First-principles data

r2SCAN+rVV10 run on Cd8K16Te15 in P1, No. 1, V_Cd[0] finished: net magnetic moment of the vacancy supercell relative to the pristine supercell = 0.00 Bohr magnetons
r2SCAN+rVV10 run on La3Al2Se7 in P3, neutral Se vacancy finished: net magnetic moment of the vacancy supercell relative to the pristine supercell = 0.00 Bohr magnetons
r2SCAN+rVV10 run on TlCsI4 in P21/c, No. 14, V_Tl[0] finished: net magnetic moment of the vacancy supercell relative to the pristine supercell = 1 Bohr magnetons
r2SCAN+rVV10 run on TlAgHg2S4 in Pmn21, neutral Ag vacancy finished: net magnetic moment of the vacancy supercell relative to the pristine supercell = 0.00 Bohr magnetons
DFT (r2SCAN) run on Ga4Rh8Sc3Li in Pm-3m, No. 221, V_Ga[0] finished: net magnetic moment of the vacancy supercell relative to the pristine supercell = 0.00 Bohr magnetons
r2SCAN+rVV10 run on TiPdBa2O6 in Fm-3m, No. 225, V_O[0] finished: net magnetic moment of the vacancy supercell relative to the pristine supercell = 0.00 Bohr magnetons
r2SCAN+U run on TiFeSr2O6 in P4/mmm, No. 123, V_O[0] finished: net magnetic moment of the vacancy supercell relative to the pristine supercell = 2 Bohr magnetons
r2SCAN+rVV10 run on BiKSe2 in R-3m, No. 166, V_Bi[0] finished: net magnetic moment of the vacancy supercell relative to the pristine supercell = 0.99 Bohr magnetons
DFT (r2SCAN) run on Pt3Ni5Fe4 in Pmmm, No. 47, V_Fe[0] finished: net magnetic moment of the vacancy supercell relative to the pristine supercell = -2.89 Bohr magnetons
r2SCAN+U run on β-MnTe2O5, V_O[0] finished: net magnetic moment of the vacancy supercell relative to the pristine supercell = 0.00 Bohr magnetons
DFT (r2SCAN) run on Ga2BeO4 in Fd-3m, No. 227, V_O[0] finished: net magnetic moment of the vacancy supercell relative to the pristine supercell = 0.00 Bohr magnetons
DFT (r2SCAN) run on AlCa2AsO6 in P21/c, No. 14, V_O[0] finished: net magnetic moment of the vacancy supercell relative to the pristine supercell = 0.00 Bohr magnetons
DFT (r2SCAN) run on Co2Ag2O7 in Fd-3m, No. 227, V_O[0] finished: net magnetic moment of the vacancy supercell relative to the pristine supercell = 2.68 Bohr magnetons
r2SCAN+rVV10 run on Ca2LaAgAsBr5 in P-3m1, neutral Br vacancy finished: net magnetic moment of the vacancy supercell relative to the pristine supercell = 1 Bohr magnetons
DFT (r2SCAN) run on TaPd2 in I4/mmm, neutral Ta vacancy finished: net magnetic moment of the vacancy supercell relative to the pristine supercell = 0.00 Bohr magnetons
DFT (r2SCAN) run on MoMnCoN3 in Cm, No. 8, V_N[0] finished: net magnetic moment of the vacancy supercell relative to the pristine supercell = 0.42 Bohr magnetons